DFT results

| formula | functional | remark | log10 of the upper-bound first-order rate constant (s⁻¹) at 300 °C under 100 Pa of N2 |
|---|---|---|---|
| gas-phase reaction Al(C2H5)2Br → Al(C2H5)(CH2)Br + CH3 | a collision-limit estimate on CCSD(T)//PBE0-D3(BJ) with Lindemann falloff | not checked against measurements | -11.7 |